First-principles data

With SevenNet-l3i5 (machine-learned potential), we obtain for ZrNbMn2 in Fm-3m a G_VRH of 25.00 GPa, an isotropic Young's modulus in the Voigt–Reuss–Hill (VRH) scheme of 70.93 GPa, a single-crystal elastic constant C11 of 190.9 GPa, a single-crystal elastic constant C12 of 122.4 GPa, a single-crystal elastic constant C44 of 20.21 GPa and a polycrystalline Poisson's ratio ν (Hill average) of 0.419.

Calculations on MgTl₂ZnF₆ in P4/mmm with PBEsol yield a G_VRH of 34.73 GPa, an isotropic Young's modulus in the Voigt–Reuss–Hill (VRH) scheme of 91.03 GPa, a single-crystal elastic constant C11 of 128.4 GPa and a single-crystal elastic constant C12 of 53.04 GPa.